nickel rhenium oxide (NiRe₂O₈) (space group C2/m, monoclinic), (111̄)-oriented surface, O termination above O and O, from the bulk band edges
functional: DFT-HSE06
ionization potential: 9.10 eV